Crystal & Space group & Theory & Volume per atom [Å3/atom] \\
\hline
tetragonal Co$_2$IrNb & P4/mmm, #123 & GGA-PBEsol & 12.7 \\